DFT results

am-InGaZnO₄, O atom (neighbours Ga at 1.89 Å (which has 5 O), Zn at 1.91 Å (4 O), In at 2.02 Å (5 O)), defect-free, quenched sample 7, 1 eV broadening, energy scale calibrated to ZnO's measured peak; r2SCAN with half a core hole (remark: such values missed their lab check; a learned potential made the glass); O K-edge absorption onset at a cross section of 0.25 Mb: 531.40 eV; center of gravity of the O K-edge absorption from 528 to 548 eV: 539.25 eV; oxygen K-edge absorption peak energy (1st of 3 peaks): 534.2 eV; energy of the 2nd of 3 peaks in the O K-edge XANES: 537.1 eV; E_peak (O K-edge absorption, peak 3 of 3): 539.8 eV